Fe2Al3 (space group P-3m1), on the lattice of Fe2Ga3; WC; net magnetic moment μ: 0.7 μ_B/atom
CoNi₇ (space group Fm-3m, cubic); HISS; V/N: 11 Å³ per atom
AgAuAl2O4 (space group P-6m2), +3% uniaxial strain along [0001], other dimensions held; hybrid DFT (HSE06); calculated Eg (direct): 2.984 eV
ScO₂ (space group C2/m, monoclinic); optB86b-vdW (remark: doubtful: it includes the strain energy of another functional's geometry); enthalpy of formation: -3.2 eV/atom